## excess V atom in non-crystalline SiO$_{2}$, q = +2, ensemble mean over amorphous models, lowest-energy site in each
r²SCAN results
remark: this method missed its lab check; a learned potential made the glass
distance between V and the closest atom: 2.09 angstrom

## Mo (No. 229), Mo-site V impurity at the edge dislocation (b = 1/2⟨111⟩), slip vector 1/2⟨111⟩ on (110), line sense along ⟨112⟩, one defect per 7.7 Å of dislocation length
PBEsol results
d$_{NN}$(V) in the bulk: 2.69 angstrom
Löwdin atomic charge on V (bulk): 0.31 e